Calculated properties

Ba1 O3 Ta1 (space group Pm-3m, cubic) by PET-MAD-S 1.6 (machine-learned potential) => isotropic aggregate VP 5.895 km s⁻¹, speed of sound (shear waves, polycrystal) 3.346 km s⁻¹, Debye temperature ΘD from the average sound velocity 463.5 K